First-principles data

- BCl$_{3}$ on CH$_{3}$-terminated Si(111), all top-layer Si dangling bonds capped by CH$_{3}$, molecularly adsorbed at 0.87 per nm²: r²SCAN+rVV10 deformation energy of the substrate 0.00 eV, distortion energy of the adsorbate, E$_{dist}$,ads 0.00 eV, interaction term of the adsorption energy, with adsorbate and surface in their deformed geometries -0.30 eV, E$_{ads}$,nl (nonlocal dispersion part of the adsorption energy) -0.20 eV, ZPE change on adsorption 0.01 eV, harmonic wavenumber of the highest-frequency adsorbate mode 944 cm⁻¹
- BMe3 adsorbed on amorphous SiO2 with 4.1 OH per nm², coverage 0.69 per nm², intact: r²SCAN+rVV10 (remark: one small patch, and a learned potential made the glass; the surface is metastable, as it has a lower form) deformation energy of the substrate 0.02 eV, distortion energy of the adsorbate, E$_{dist}$,ads 0.02 eV, interaction term of the adsorption energy, with adsorbate and surface in their deformed geometries -0.63 eV, E$_{ads}$,nl (nonlocal dispersion part of the adsorption energy) -0.38 eV
- TiCl$_{4}$ on fluorinated m-HfO$_{2}$(-111), surface F density 18.3 × 10¹⁴ cm⁻², molecularly adsorbed at 0.76 per nm²: r²SCAN+rVV10 (remark: partly dissociated, with a bond stretched by over 18%; the surface is metastable, as it has a lower form; a bond of the surface opens) deformation energy of the substrate 2.17 eV, distortion energy of the adsorbate, E$_{dist}$,ads 2.17 eV, interaction term of the adsorption energy, with adsorbate and surface in their deformed geometries -5.38 eV, E$_{ads}$,nl (nonlocal dispersion part of the adsorption energy) -0.51 eV, ZPE change on adsorption 0.03 eV, harmonic wavenumber of the highest-frequency adsorbate mode 477 cm⁻¹